crystal & system & theory & remark & segregation energy relative to an interstitial site in bulk MoSi$_2$ (negative = favourable) [eV] \\
\hline
interstitial hydrogen at the (103)/[010] symmetric tilt boundary in MoSi$_2$ (C11b structure) & interstitial site of lowest energy, 1 impurity atom per 0.99 nm² & r²SCAN & not checked against measurements & 0.05 \\